Calculated properties

compound	space group	functional	remark	enthalpy of mixing ΔH$_{mix}$ from the Cm end members Rb$_{2}$PdSSe and K$_{2}$PdSSe [meV/atom]
K$_{5}$Pd$_{4}$Rb$_{3}$S$_{4}$Se$_{4}$	P1	sX-LDA	doubtful: it includes the strain energy of another functional's geometry	3.513